DFT results

Formula, Symmetry, System, Functional, Remark, Result
alpha-quartz SiO2, P3221, "Hf on Si's site next to interstitial O, charge -1, C1 symmetry, atom: the defect's O, with 1 Si, 1 Hf and 1 O as neighbours", r²SCAN, -, "highest local vibrational mode (LVM) frequency with only this atom allowed to move 563 cm-1; ν̃_E (intermediate-stiffness axis, all other atoms fixed) 519 cm-1; Einstein wavenumber along the softest principal axis (all other atoms fixed) 301 cm-1"
beta-Si3N4, P63/m, "interstitial C, charge -1, Cs symmetry, atom: the defect's C, with 1 N and 3 Si as neighbours", PBEsol at r2SCAN's lattice, -, highest local vibrational mode (LVM) frequency with only this atom allowed to move 884 cm-1
4H-silicon carbide, -, "pair made of the oxygen interstitial and a silicon-on-carbon antisite defect, 4H polytype, charge -2, Cs symmetry, atom: the defect's O, with 3 Si as neighbours", HSE06 at r2SCAN's lattice, -, highest local vibrational mode (LVM) frequency with only this atom allowed to move 697 cm-1
cubic boron arsenide, F-43m, "pair made of the hydrogen interstitial and the hydrogen interstitial, charge 0, C3v symmetry, atom: the defect's H nearest to B, with 1 B as neighbours", r²SCAN, the cell may be too small, "highest local vibrational mode (LVM) frequency with only this atom allowed to move 2531 cm-1; ν̃_E (intermediate-stiffness axis, all other atoms fixed) 1132 cm-1; Einstein wavenumber along the softest principal axis (all other atoms fixed) 1131 cm-1"
diamond cubic silicon, -, "pair made of the cobalt interstitial and aluminum on a lattice site, charge 0, C3v symmetry, atom: the defect's Al, with 4 Si and 1 Co as neighbours", PBEsol at r2SCAN's lattice, further local modes may be missing, "Einstein wavenumber ν̃_E (stiffest axis, rest of the 64-site supercell held fixed) 426 cm-1"
corundum (aluminum oxide), -, "pair made of the hydrogen interstitial and a carbon dopant on an oxygen site, charge 0, C1 symmetry, atom: the defect's C, with 1 H and 4 Al as neighbours", r²SCAN, -, "highest local vibrational mode (LVM) frequency with only this atom allowed to move 1010 cm-1; ν̃_E (intermediate-stiffness axis, all other atoms fixed) 791 cm-1; Einstein wavenumber along the softest principal axis (all other atoms fixed) 559 cm-1"
zinc-blende gallium arsenide, -, "pair made of the hydrogen interstitial and a silicon dopant on an arsenic site, charge 0, nearly C3v symmetry, atom: the defect's H, with 1 Si and 1 Ga as neighbours", r²SCAN, -, "highest local vibrational mode (LVM) frequency with only this atom allowed to move 2181 cm-1; ν̃_E (intermediate-stiffness axis, all other atoms fixed) 284 cm-1; Einstein wavenumber along the softest principal axis (all other atoms fixed) 279 cm-1"
HZO, Pc, "pair made of the hydrogen interstitial and a magnesium dopant on a hafnium site, polar orthorhombic phase, Hf and Zr in alternate (001) planes, charge -1, C1 symmetry, atom: the defect's H, with 1 O and 1 Zr as neighbours", r²SCAN, -, "highest local vibrational mode (LVM) frequency with only this atom allowed to move 3536 cm-1; ν̃_E (intermediate-stiffness axis, all other atoms fixed) 870 cm-1; Einstein wavenumber along the softest principal axis (all other atoms fixed) 667 cm-1"